An O atom (neighbours Ga at 1.97 Å (which has 5 O), In at 2.14 Å (4 O), In at 2.24 Å (6 O), In at 2.42 Å (5 O); 4.18 Å from the defect) at an O vacancy holding one H (charge 0; as H on metal; the missing O was bonded to 2 In, 1 Ga and 1 Zn; nearest metals In at 1.6 Å, Ga at 2.3 Å, Zn at 2.3 Å, In at 2.4 Å and Ga at 3.4 Å) in amorphous InGaZnO4 (cooled at 3 K/ps) was studied in HSE06 on r²SCAN geometries (remark: a learned potential made the glass; it may ionize in a larger cell; this form is never the stable one in HSE06), where its net s spin on the atom (in its PAW sphere) equals 0.005 electrons and its net p spin on the atom (in its PAW sphere) equals 0.046 electrons.

A Zn atom (neighbours O at 1.95, 1.98 and 2.11 Å; nearest metal Zn at 2.73 Å; 2.84 Å from the defect) with the most spin in its sphere at an O vacancy holding one H (charge 0; as H on metal; the missing O was bonded to 1 Ga and 2 Zn; nearest metals Ga at 1.8 Å, Zn at 2.1 Å, Zn at 2.7 Å, Zn at 2.8 Å and Zn at 3.7 Å) in amorphous mixed oxide of indium, gallium and zinc in the atomic proportions 1:1:2 was studied in HSE06 on r²SCAN geometries (remark: a learned potential made the glass; it may ionize in a larger cell; this form is never the stable one in HSE06), where its net s spin on the atom (in its PAW sphere) equals 0.100 electrons, its net p spin on the atom (in its PAW sphere) equals 0.052 electrons and its net d spin on the atom (in its PAW sphere) equals 0.001 electrons.

A Ga atom (neighbours O at 1.86, 1.87, 1.88 and 1.92 Å; nearest metal Ga at 2.87 Å; 2.36 Å from the defect) at an O vacancy holding two H (charge +1; as one H on metal and a hydroxyl; the missing O was bonded to 3 Ga; nearest metals Ga at 2.0 Å, Ga at 2.2 Å, Ga at 2.6 Å, Ga at 2.7 Å and Ga at 2.9 Å) in Ga$_{2}$O$_{3}$ in the amorphous phase was studied in LAK on r²SCAN geometries (remark: a learned potential made the glass; this form is never the stable one in HSE06), where its net s spin on the atom (in its PAW sphere) equals 0.009 electrons, its net p spin on the atom (in its PAW sphere) equals 0.007 electrons and its net d spin on the atom (in its PAW sphere) equals 0.007 electrons.

Within HSE06 on r²SCAN geometries, an In atom (neighbours O at 2.10, 2.11, 2.13, 2.19, 2.25 and 2.29 Å; nearest metal Ga at 3.07 Å; 4.93 Å from the defect) at an O vacancy (charge +1; the missing O was bonded to 1 In, 1 Ga and 1 Zn; nearest metals Ga at 1.9 Å, Zn at 2.5 Å, In at 2.6 Å, In at 3.1 Å and Ga at 3.4 Å) in amorphous mixed oxide of indium, gallium and zinc in the atomic proportions 3:2:1 (remark: a learned potential made the glass; it may ionize in a larger cell; this form is never the stable one in HSE06) is found to have a net s spin on the atom (in its PAW sphere) of 0.002 electrons, a net p spin on the atom (in its PAW sphere) of 0.001 electrons and a net d spin on the atom (in its PAW sphere) of 0.000 electrons.

A Ga atom (neighbours O at 1.86, 1.86 and 1.87 Å; H at 1.60 Å; nearest metal Zn at 2.84 Å; 1.6 Å from the defect) at an O vacancy holding two H (charge +1; as one H on metal and a hydroxyl; the missing O was bonded to 2 Ga and 2 Zn; nearest metals Zn at 1.7 Å, Ga at 1.9 Å, Ga at 2.3 Å, Zn at 2.5 Å and Ga at 3.4 Å) in amorphous mixed oxide of indium, gallium and zinc in the atomic proportions 1:3:2 was studied in LAK on r²SCAN geometries (remark: a learned potential made the glass; it may ionize in a larger cell; this form is never the stable one in HSE06), where its net s spin on the atom (in its PAW sphere) equals 0.025 electrons, its net p spin on the atom (in its PAW sphere) equals 0.025 electrons and its net d spin on the atom (in its PAW sphere) equals 0.003 electrons.

An O atom (neighbours Zn at 1.94 Å (which has 4 O), Zn at 1.97 Å (3 O), Zn at 2.04 Å (4 O), Zn at 2.06 Å (4 O); 3.19 Å from the defect) at an O vacancy holding one H (charge 0; as H on metal; the missing O was bonded to 4 Zn; nearest metals Zn at 1.9 Å, Zn at 1.9 Å, Zn at 1.9 Å, Zn at 2.7 Å and Zn at 2.9 Å) in amorphous Ga-Zn mixed oxide with a molar Ga-to-Zn ratio of 1:5 was studied in LAK on r²SCAN geometries (remark: a learned potential made the glass; it may ionize in a larger cell; this form is never the stable one in HSE06), where its net s spin on the atom (in its PAW sphere) equals 0.005 electrons and its net p spin on the atom (in its PAW sphere) equals 0.044 electrons.